Calculated properties

At the PBEsol level, a sheet of ZnO shows an ionization energy of 4.4 eV.
According to r2SCAN+D3(BJ), a sheet of Sb2STe2 (+0.75% biaxial strain in its plane) (remark: doubtful) has an ionization energy of 5.0 eV.
At the optB88-vdW level, a two-dimensional crystal of GeBi₂Te₄ (both in-plane lattice constants changed by -0.8%) (remark: doubtful) shows an ionization energy of 5.4 eV.
At the HSE06 level, a sheet of ScBiSb2Se2Te4 (remark: doubtful) shows an ionization energy of 5.7 eV.